Simulation summary

According to PET-MAD-S 1.6 (machine-learned potential), Ag<sub>3</sub>In<sub>3</sub>PbSb (Pm) has an E<sub>form</sub> of 0.02 eV per atom. According to PBEsol, GeHfO3 (Pm-3m) (at 3 GPa) has a calculated minimum vertical band gap of 1.836 eV. At the rev-vdW-DF2 level, RuO<sub>4</sub> (ruthenium tetraoxide) (C2/c) (P = 4 GPa) shows an atomic volume of 12.9 A^3/atom. According to PBEsol+SOC, Bi<sub>2</sub>PbHfO<sub>6</sub> (R-3) (P = 3 GPa) has a calculated minimum vertical band gap of 1.171 eV. According to PW91, ScInN2 (R-3m) has an elastic stiffness coefficient c<sub>33</sub> of 336.8 GPa, an elastic stiffness coefficient c<sub>44</sub> of 80.85 GPa, a polycrystalline Poisson's ratio ν (Hill average) of 0.256, a longitudinal acoustic velocity (polycrystalline average) of 7.085 km/s, a transverse sound velocity v<sub>t</sub> of the polycrystalline aggregate of 4.059 km/s and a Debye temperature from elastic constants of 580.4 K. At the r2SCAN level, ScB5P6 (Amm2) shows an electronic density of states near the Fermi level (within about 0.4 eV) of 0.190 states/eV per atom. At the PW91 level, CsRbCd<sub>2</sub>F<sub>6</sub> (Fm-3m) shows a calculated minimum vertical band gap of 3.268 eV. According to LDA, an ultrathin sheet of Bi1 Ge1 Sb1 Te4 (uniaxially strained in-plane by +1%, normal to a shortest lattice vector) has a conduction band minimum below the vacuum level of 4.44 eV. At the PET-OMat-S (machine-learned potential) level, Nb3Mo3Al2 (R32) (+1% biaxial strain in the (0001) plane) shows an energy difference ΔE with respect to the unstrained lattice of 2.433 meV/atom and a mean in-plane stress σ<sub>∥</sub> (positive = tensile) of 2.323 GPa. According to GFN1-xTB (tight binding), 1T-niobium(IV) selenide (P-3m1) (under biaxial strain of -1% in the (0001) plane) has an electronic density of states near the Fermi level (within about 0.2 eV) of 1.177 states/eV per atom and an avg. Fermi velocity v<sub>F</sub> of 2.196 10⁵ m/s. At the HSE06@PBE level, Al5P4As (I-4) (+2.4% uniaxial strain along [001]) shows a calculated bandgap of 2.16 eV. According to PBE0@PBE, wurtzite zinc monoxide (P6<sub>3</sub>mc) (-1% uniaxial strain parallel to [0001]) has a calculated bandgap of 3.19 eV. In the lab, unstrained ZnO (P63mc) shows a band gap of 3.2 eV (bulk).